Simulation summary

According to SOGGA11, tetragonal B₄P₃Bi (space group I4̄2m) has a softest optical mode frequency at q = 0 (negative if unstable) of 173.9 cm^-1.
According to MACE-MPA-0 (machine-learned potential), La2CuIrAs2O2 (space group P-4m2) (remark: without LO-TO splitting) has a highest-frequency Γ mode without LO–TO splitting of 400 cm^-1.
At the r2SCAN level, orthorhombic Mn-Ir-Ga compound Mn₃Ir₄Ga (space group Pmmm) ((001)-plane biaxial strain: -2.4%) shows a DOS near EF (about ±0.2 eV) of 0.688 states/eV per atom, a spin polarization near the Fermi level of 23.50 % and a largest single-site spin moment (m_max) of 3.386 μB.
At the r²SCAN+rVV10 level, monoclinic Co-Ni-Cu-Al compound CoNi₂Cu₃Al₆ (space group Pm) (remark: doubtful: it includes the strain energy of another functional's geometry) shows a heat of formation of -0.44 eV/atom.
According to WC, tetragonal PdTa₂O₆ (palladium tantalum oxide) (space group P4̄2₁m) (remark: doubtful: it includes the strain energy of another functional's geometry) has a heat of formation of -2.29 eV/atom.
According to PBEsol, orthorhombic TaCr₂B₄ (tantalum chromium boride) (space group Immm) has a volume of 8.6 Å³/atom.
According to PBEsol, orthorhombic ZnTi₂O₄ (zinc titanium oxide) (space group Cmcm) (remark: doubtful: the average over energy may be far from the value at the Fermi level itself, and can even change the other way) has a DOS near EF (about ±0.4 eV) of 0.383 states/eV per atom.
According to LDA, trigonal InSnCrCl₆ (indium tin chromium chloride) (space group P3) has an effective mass of electrons of 1.78 m_0.
At the GW (G0W0 from r²SCAN) level, tetragonal Ag₂BiGaS₄ (silver bismuth gallium sulfide) (space group I4̄2m) shows a computed min. direct gap of 1.792 eV.
At the MS-PBEl level, rhombohedral GeMg₃O₄ (space group R3̄m) shows an effective mass of electrons of 1.01 m_0.
At the optB86b-vdW level, a free-standing 2D crystal of Pt₃S₂Te₂Se₂ (biaxial strain ε∥ = +2%) shows an E_vac − E_VBM of 5.46 eV.
At the MACE-MPA-0 (machine-learned potential) level, CoNi2Se4 (space group C2/m) (+1% biaxial strain in the (010) plane) shows a volume of 16.8 Å³/atom.
According to r2SCAN, R-phase NiTi (space group P3̄) (under +2.25% shear between [0001] and [11̄00]) has a DOS near EF (about ±0.4 eV) of 1.079 states/eV per atom, a strain energy of 0.950 meV atom⁻¹ and a shear stress component of 1.030 GPa.
According to PBEsol, CaPb2Te3 (space group Immm) has a heat of formation of -0.78 eV/atom.
According to LDA, SiGe3 (space group P3m1) (-1.5% biaxial strain in the (0001) plane) has a strain energy of 6.200 meV atom⁻¹ and a mean biaxial stress (tension positive) of -3.212 GPa.
According to PBEsol, tetragonal Ba-Mg-Ag-Al compound BaMgAg₂Al (space group I4̄m2) (-1% uniaxial strain parallel to [110]) has a volume of 24.1 Å³/atom.